First-principles data

formula & space group & method & volume per atom [Å³/atom] \\
\hline
SrPd$_{5}$Te$_{2}$ & Immm & DFT-r2SCAN & 20.6 \\
La3Pd2Zn2Si4 & Immm & DFT-r2SCAN & 20.6 \\